wurtzite GaN (P63mc), Li on Ga's site next to Mn on Ga's site, charge +1, spin 1/2, about Cs symmetry, nucleus: Ga with 4 N at 1.92 to 1.96 Å, 6.12 Å from the atom with the most spin, mean of 2 alike by PBEsol on HSE06 geometries (remark: the ground state is unsure; may not be the lowest state of this charge; may be spin-contaminated; the isotropic part lacks core polarization) → ⁶⁹Ga isotropic hyperfine coupling 68.7 MHz, anisotropic part (A∥ − a<sub>iso</sub>)/2 of the ⁶⁹Ga hyperfine interaction 1.13 MHz
β-gallia (C2/m), beryllium–hydrogen defect pair (Be<sub>Ga</sub>–H<sub>i</sub>), charge +1, spin 1/2, on the Ga site with 4 O at a mean 1.84 Å, about C1 symmetry, nucleus: Ga with 6 O at 1.91 to 2.11 Å, 2.11 Å from the atom with the most spin by DD-PBE0 on HSE06 geometries (remark: the isotropic part lacks core polarization) → ⁶⁹Ga isotropic hyperfine coupling -33.9 MHz, anisotropic part (A∥ − a<sub>iso</sub>)/2 of the ⁶⁹Ga hyperfine interaction -0.38 MHz
zinc-blende GaAs (F-43m), Mn on Ga's site, charge -1, spin 5/2, about Td symmetry, nucleus: Ga with 4 As at 2.45 to 2.46 Å, 6.93 Å from the atom with the most spin, mean of 12 alike by r²SCAN on HSE06 geometries (remark: the isotropic part lacks core polarization; in a test radical the isotropic part was over 25% off the all-electron value) → ⁶⁹Ga isotropic hyperfine coupling 0.64 MHz, anisotropic part (A∥ − a<sub>iso</sub>)/2 of the ⁶⁹Ga hyperfine interaction 0.05 MHz
zincblende gallium monophosphide (F-43m), gallium-on-phosphorus antisite defect (GaP), charge 0, spin 1, about C3v symmetry, nucleus: Ga with 1 Ga at 2.35 Å and 3 P at 2.36 to 2.37 Å, 2.35 Å from the atom with the most spin by PBEsol on HSE06 geometries (remark: the ground state is unsure; the isotropic part lacks core polarization) → ⁶⁹Ga isotropic hyperfine coupling -48.7 MHz, anisotropic part (A∥ − a<sub>iso</sub>)/2 of the ⁶⁹Ga hyperfine interaction -0.49 MHz